DFT results

[PBE] trigonal C2Mo3N2Nb (space group #156): lowest optical phonon at the zone centre (negative if imaginary) = 133.4 cm⁻¹
[PBE] trigonal AlGaN2 (space group #156), -0.75% uniaxial strain parallel to [0001]: lowest optical phonon at the zone centre (negative if imaginary) = 182.6 cm⁻¹
[vdW-DF-cx] hexagonal FeO2Zn (space group #187) (remark: not the ground state): lowest optical phonon at the zone centre (negative if imaginary) = 132.2 cm⁻¹
[r²SCAN+rVV10] rhombohedral graphite (C) (space group R-3m), +1.5% biaxial strain in the (0001) plane: lowest optical phonon at the zone centre (negative if imaginary) = 876.2 cm⁻¹
[PBEsol] TiCoBi (space group F-43m): lowest optical phonon at the zone centre (negative if imaginary) = 208.1 cm⁻¹
[PET-OMAD-S+D3(BJ) (machine-learned potential)] trigonal CdMgS3Zn (space group #156): lowest optical phonon at the zone centre (negative if imaginary) = 27.95 cm⁻¹
[PBEsol] tantalum(IV) selenide, freestanding sheet: lowest optical phonon at the zone centre (negative if imaginary) = 152.2 cm⁻¹
[PBEsol] α-gallium mononitride, -1.2% uniaxial strain parallel to [1-100]: lowest optical phonon at the zone centre (negative if imaginary) = 135.7 cm⁻¹
[PET-OMat-S (machine-learned potential)] MnCoNi2B2 (space group Fmm2): lowest optical phonon at the zone centre (negative if imaginary) = 76.25 cm⁻¹
[PBE+D3(BJ)] cubic magnesium indium selenide (space group #227): lowest optical phonon at the zone centre (negative if imaginary) = 36.88 cm⁻¹, birefringence (extraordinary less ordinary index) = 0.000
[MACE-MPA-0 (machine-learned potential)] tetragonal NbO4Ta (space group #113): lowest optical phonon at the zone centre (negative if imaginary) = 96.61 cm⁻¹
[PBE+D3] tetragonal copper indium ditelluride (space group #122): lowest optical phonon at the zone centre (negative if imaginary) = 51.06 cm⁻¹
[CHGNet 0.3.0 (machine-learned potential)] zinc-blende aluminium arsenide (space group #216), under biaxial strain of -1% in the (001) plane: lowest optical phonon at the zone centre (negative if imaginary) = 151.2 cm⁻¹
[PET-OMAD-S (machine-learned potential)] InAl2BP4 (space group P3m1), -0.75% uniaxial strain along [0001]: lowest optical phonon at the zone centre (negative if imaginary) = 47.95 cm⁻¹
[MACE-MPA-0 (machine-learned potential)] orthorhombic KRbSe3 (space group #36): lowest optical phonon at the zone centre (negative if imaginary) = 34.16 cm⁻¹
[MACE-MPA-0 (machine-learned potential)] Zr3MoTi4Si8 (space group Pmm2): lowest optical phonon at the zone centre (negative if imaginary) = -67.58 cm⁻¹
[PBEsol] trigonal ClSbSr2 (space group #156), cell parameters taken from Ca2SbCl: lowest optical phonon at the zone centre (negative if imaginary) = 91.26 cm⁻¹
[PET-OMat-S (machine-learned potential)] rhombohedral AsGaInSb (space group #160), cell parameters taken from InGaPSb: lowest optical phonon at the zone centre (negative if imaginary) = 35.16 cm⁻¹